Simulation summary

DFT-r2SCAN run on SrPtAl6 intermetallic (space group P4/mmm) finished: V/N = 20.0 Å3/atom